## CdI2-type ZrSe₂
r²SCAN+D3(BJ) results
volume per atom: 25.5 A^3/atom

## Pd₄PtMg (Cmmm)
PET-OMat-S (machine-learned potential) results
volume per atom: 15.5 A^3/atom

## Mo₄CrTaC₄ (P2/m)
GGA-PBEsol results
volume per atom: 11.2 A^3/atom

## Zr₃HfSi₈ (Cm)
GGA-PBEsol results
volume per atom: 16.2 A^3/atom

## NiCr₅S₈ (P1̄)
PET-OMat-S (machine-learned potential) results
remark: not the ground state
volume per atom: 16.2 A^3/atom

## InCuPd₂ (I4/mmm)
r²SCAN+SOC results
volume per atom: 15.2 A^3/atom

## Cu₄Mg₂Ca (I4/mmm)
PET-OMat-S (machine-learned potential) results
volume per atom: 17.2 A^3/atom

## Ga₂Ta₄N (Pbam)
PET-MAD-S 1.6 (machine-learned potential) results
volume per atom: 15.3 A^3/atom

## Cu₆FeMnSc₈ (Fmmm)
GGA-PBEsol results
volume per atom: 16.1 A^3/atom

## Zn₂Pt₃ (R3̄m)
GGA-PBEsol results
volume per atom: 14.4 A^3/atom

## Pb₃TeO₄I₂ (Amm2)
r²SCAN results
volume per atom: 22.8 A^3/atom

## Au₂Pt₃Fe (C2/m)
GGA-PBEsol results
volume per atom: 15.2 A^3/atom

## Ag₅Pd₄ (I4/mmm)
r²SCAN results
volume per atom: 16.1 A^3/atom

## Zn₂Pd₃CuCa (Fmm2)
PET-OMAD-S (machine-learned potential) results
volume per atom: 15.6 A^3/atom

## Ga₂In₂BAs₅ (R3m)
PET-MAD-S 1.6 (machine-learned potential) results
volume per atom: 23.1 A^3/atom

## In2TaNbO8 (P2)
MS2 results
volume per atom: 12.1 A^3/atom